crystal  space group  case  method  remark  threshold defect concentration (10% decrease in lattice thermal conductivity κ_lat, 300 K) [cm^-3]  threshold defect concentration (50% decrease in lattice thermal conductivity κ_lat, 300 K) [cm^-3]
ZnTe (zinc telluride)  F-43m, #216  interstitial hydrogen, defects of charge -1, ignoring scattering from mobile carriers  PBEsol (partly with r2SCAN force constants) + T-matrix and Boltzmann transport  the same calculation in r2SCAN missed its lab check on dopants that give free carriers; the defect's scattering is probably a little low; rough, as an atom is too loosely held to be harmonic  1e+18  3.8e+19